First-principles data

crystal & symmetry & functional & mean interatomic distance between tin and its 3 nearest neighbouring atoms [Å] & mean interatomic distance between germanium and its 3 nearest neighbouring atoms [Å] \\
\hline
ordered Sn0.375Ge0.625Te & Cm & rev-vdW-DF2 & 3.017 & 2.813 \\